Computed values

Compound & Method & Remark & Thermochemical threshold energy at 0 K [eV] \\
\hline
GeH$_{2}$(NH$_{2}$)⁺ formation from gas-phase GeH$_{3}$(NH$_{2}$) (e⁻ + GeH$_{3}$(NH$_{2}$) → GeH$_{2}$(NH$_{2}$)⁺ + H + 2e⁻) & r²SCAN-D4//ωB97X-D3(BJ) & not checked against measurements & 10.25 \\
process CrO$_{2}$Br(g) + e⁻ → CrO$_{2}$(g) + Br⁺(g) + 2e⁻ & PBE0-D3(BJ)//ωB97X-D3(BJ) & not checked against measurements & 14.68 \\